First-principles data

ordered Si0.25Ge0.75O2 [P3, No. 143] by MACE-MPA-0 (machine-learned potential) (remark: doubtful: the cell and its end members may not have kept one structure) → energy of mixing from SiO2 and GeO2 in the P6322 structure 4.003 meV/atom